Simulation summary

Al2SeS, sheet; HSEsol; ionization energy: 6.65 eV
Rb2Li2SeS in P2_1/m, superlattice with a 2 + 2 repeat; PBE+D3(BJ); calculated VBM–CBM gap: 2.54 eV
ordered Sn0.5Ge0.25Si0.25 in P-4m2; GGA-PBEsol; formation energy from the elements: 0.08 eV per atom
cubic LaTiO3 in Pm-3m; GGA-PBE; DOS near E_F (about ±0.4 eV): 0.443 states/eV per atom
NbWS3Te in P3m1, superlattice with a 1 + 1 repeat; rev-vdW-DF2; formation energy from the elements: -0.82 eV per atom
ordered Mo0.5W0.5N in P3m1, superlattice with a 4 + 4 repeat; BLYP (remark: doubtful: it includes the strain energy of another functional's geometry); formation energy from the elements: -0.37 eV per atom
W2TiRuIr4 in Pmm2, superlattice with a 1 + 1 repeat; GGA-PBE; DOS near E_F (about ±0.4 eV): 0.689 states/eV per atom
SnPtS4 in C2/m; B3PW91; calculated VBM–CBM gap: 1.89 eV
Al2GaSb3 in I-4m2; MACE-MPA-0 (machine-learned potential); formation energy from the elements: -0.17 eV per atom
NbMoSSe3 in Pmm2; GGA-PBE (remark: doubtful: it includes the strain energy of another functional's geometry); formation energy from the elements: -0.82 eV per atom
MoSTe, sheet, two layers, turned 180°, S over Mo; LDA (remark: doubtful); ionization energy: 3.59 eV
Ti2AlBi in Pmma; GGA-PBE; unit cell dimension a: 8.344 Å; unit cell dimension b: 3.948 Å; c lattice constant: 4.650 Å; D_calc: 7.192 g/cm3; mean NN distance: 2.877 Å; average nearest-neighbor distance around Bi (CN = 12): 3.018 Å